Calculated properties

Within DFT-PBEsol, the SbTiO3 (11-20) surface [No. 160] (5.6-Å-thick slab) is found to have a valence band maximum below the vacuum level of 3.73 eV.

Within TPSS, a sheet of 2H-SnS2 [P-3m1] (3 layers) is found to have a CBM depth below vacuum of 5.16 eV. Measurements on SnS2 (P-3m1) find an electron affinity of 4.16 eV (single crystal, 300 K, slight surface contamination, possible band bending, XPS and IPES).